Simulation summary

Task: estimate the GGA-PBEsol result for Al(Zn) (6-fold site) in ZnCu2O4 (R3m, no. 160) (1 in 4).
Answer: near-Fermi-level density of states (DOS, window half-width ≈ 0.4 eV) 0.780 states/eV per atom

Task: estimate the r²SCAN result for Zr3Se4 (P-1, no. 2).
Answer: near-Fermi-level density of states (DOS, window half-width ≈ 0.4 eV) 0.525 states/eV per atom

Task: estimate the LDA result for neutral Mg(As) in Rh7Mg4As6 (Im-3m, no. 229) (34-atom cell).
Answer: near-Fermi-level density of states (DOS, window half-width ≈ 0.4 eV) 0.318 states/eV per atom

Q: What does optPBE-vdW give for LaPt5Sb (P-1)?
A: The near-Fermi-level density of states (DOS, window half-width ≈ 0.4 eV) is 0.544 states/eV per atom.

Q: What does HSE give for In substituting for Al in PtNi3Al4 (I4/mmm) (1 in 16)?
A: The near-Fermi-level density of states (DOS, window half-width ≈ 0.4 eV) is 0.319 states/eV per atom.

Q: What does r²SCAN give for CdSn3Te4 (Pm-3m) (remark: doubtful)?
A: The near-Fermi-level density of states (DOS, window half-width ≈ 0.4 eV) is 0.125 states/eV per atom.

Task: estimate the r²SCAN result for Sr(Ba) (site 2 of 2) in GaBaGe (P63/mmc, no. 194) (1 in 12).
Answer: near-Fermi-level density of states (DOS, window half-width ≈ 0.4 eV) 0.410 states/eV per atom

Task: estimate the r2SCAN+SOC result for Ga substituting for Ti in CaTiSb2 (R-3m) (1 in 7).
Answer: near-Fermi-level density of states (DOS, window half-width ≈ 0.4 eV) 0.394 states/eV per atom

Q: What does GGA-PBEsol give for a neutral Ge-on-Sn antisite in AgSn2GeAs4 (I-42m) (32-atom cell)?
A: The near-Fermi-level density of states (DOS, window half-width ≈ 0.4 eV) is 0.361 states/eV per atom.

Q: What does optB86b-vdW give for CuCo4Ta (F-43m, no. 216)?
A: The near-Fermi-level density of states (DOS, window half-width ≈ 0.4 eV) is 1.297 states/eV per atom, the spin polarization near the Fermi level is -44.50 % and the maximum site-projected spin moment is 0.785 μ_B.

Task: estimate the rMS-RPBEl result for Al4InAu3Ca2 (P-4m2, no. 115).
Answer: near-Fermi-level density of states (DOS, window half-width ≈ 0.4 eV) 0.412 states/eV per atom

Task: estimate the HSE result for a neutral Sb vacancy in PtPd3Sb (C2/m) (30-atom cell).
Answer: near-Fermi-level density of states (DOS, window half-width ≈ 0.4 eV) 0.475 states/eV per atom

Q: What does rev-vdW-DF2 give for neutral V(Y) in AlTaY (P4/nmm, no. 129) (24-atom cell)?
A: The near-Fermi-level density of states (DOS, window half-width ≈ 0.4 eV) is 0.940 states/eV per atom.

Task: estimate the r2SCAN-L result for Re(Rh) in B2 rhodium aluminide (Pm-3m, no. 221) (1 in 16).
Answer: near-Fermi-level density of states (DOS, window half-width ≈ 0.4 eV) 0.231 states/eV per atom

Q: What does rev-vdW-DF2 give for Ta2Nb3N5 (Cm, no. 8)?
A: The near-Fermi-level density of states (DOS, window half-width ≈ 0.4 eV) is 0.132 states/eV per atom.

Task: estimate the HISS result for InPt2Ba (P63/mmc, no. 194) (remark: doubtful).
Answer: near-Fermi-level density of states (DOS, window half-width ≈ 0.4 eV) 0.303 states/eV per atom